DFT results

We ran HSE06 on NaSrCu2ScTiS6 (space group P21) and found that its calculated band gap is 1.1 eV. When ZrPd5Si (space group P4/mmm) is calculated with r2SCAN, the net magnetization is 0.0 μ_B/atom. We ran r2SCAN on LaYRu4Si4 (space group P4mm) and found that its density is 7.23 g/cm3, its ΔE vs. competing phases is 151 meV per atom, its energy of cohesion is 6.00 eV/atom and its Fermi-level density of states is 0.55 per eV per atom. We ran HSE06 on Gd6WO12 (space group R-3) and found that its calculated smallest direct gap is 4.45 eV. We ran r2SCAN on the (221) surface plane of ThAl3 (space group Pm-3m) and found that its E_surf is 0.9 J m-2. We ran r2SCAN on the (010) surface plane of ordered Ga0.5Al1.5O3 (space group Pna21) (remark: about 1.1 eV less on a face of like energy; a learned potential puts a cut that couldn't be used 0.34 J/m² lower) and found that its VBM depth below vacuum (semi-local functional) is 8.28 eV and its depth of the conduction band minimum below the vacuum level in semilocal DFT is 3.51 eV. When the (001) surface plane of Zr7C3Se6 (space group C2/m) (sites: 2) is calculated with the study of adsorption in the RPA (on RPBE's orbitals and structures), the RPA energy of atop CO relative to its most stable non-atop site is -0.45 eV. We ran r2SCAN on the (10-12) surface plane of Ta2PtC (space group P63/mmc) and found that its work function is 4.0 eV.